First-principles data

Formula, Space group, System, Functional, Remark, IP [eV]
CaCl2, -, "(101) film, about 14 Å thick, with F for the outermost Cl", HISS, -, 7.32
BeP2, P41212, "(001) surface, 17.0 Å film", r²SCAN, -, 5.58
(110) orthorhombic Ag2CdS2Se2Si surface, Fmm2, 14.1 Å film, PBEsol+D3, -, 5.77
Hf2S2Se4Ti, -, 2D slab, r²SCAN+rVV10+SOC, -, 5.80
hexagonal lutetium copper silicide (LuCuSi), P63/mmc, "(11-20) slab, 4.1 Å film", N12, -, 3.83
tetragonal lead tin selenide (PbSnSe2), P4/nmm, "(100) slab, 8.7 Å film", r²SCAN, doubtful: this method may have relaxed the cell to another structure than the given one, 4.79
tetragonal cadmium mercury zinc sulfide (CdHg2ZnS4), I-42m, "(100) slab, 8.6 Å film", r²SCAN, -, 6.45
(100) orthorhombic silver indium disulfide surface, Pmn21, 10.3 Å film, r²SCAN+D4, -, 5.75
(001) cubic strontium hexafluorogermanate surface, Fm-3m, 12.6 Å film, HSE, -, 10.43
Na4InBr5, I4/m, "(100) surface, 9.6 Å film", HSE, -, 5.36
monoclinic Mo2SSe2Te, Cm, "2D slab, 2 layers", rVV10, doubtful, 5.32
CdGa4Bi4S, R3m, "(010) surface, 8.9 Å film", HSE, -, 4.61
Mo3Se4Te4W, -, 2D slab, HSE, doubtful, 5.85
(11-20) trigonal INaNiO6 surface, P312, 9.9 Å film, r²SCAN, -, 7.14
monoclinic magnesium zinc telluride (MgZn2Te3), Cc, "(010) slab, 13.2 Å film", HSE12s, -, 5.91
Ag2HgI4, I-42m, "(101) surface, 11.3 Å film", HSE12s, -, 6.72
(110) orthorhombic CdCu2S2Se2Si surface, Fmm2, 5.5 Å film, GGA-PBEsol, -, 5.78
orthorhombic strontium tin sulfide (SrSnS2), Pmn21, "(100) slab, 8.3 Å film", HLE17, -, 5.52
(100) monoclinic In5P3Sb2 surface, C2, 14.5 Å film, DFT-LDA, -, 4.41
imiterite (Ag2HgS2), -, "(100) slab, 11.6 Å film", HSE, -, 6.19
rhombohedral magnesium mercury zinc sulfide (MgHg2ZnS4), R3m, "(11-20) slab, 8.0 Å film", GGA-PBEsol, -, 5.96
BaOsCoO6, P312, "(11-20) surface, 10.2 Å film", r²SCAN+rVV10, -, 5.86
(101) tetragonal GeMg2Se4 surface, I-42m, 5.2 Å film, r²SCAN, -, 6.57
CuC4NH3I, P-1, "sheet, 1 layer", HSE06+D3, -, 5.03